PET-OMat-S (machine-learned potential) gives a neutral C_i center in CeCr2CSi2 (space group P4/mmm) (24-atom supercell, referenced to the pure elements) a defect formation energy of 2.62 eV.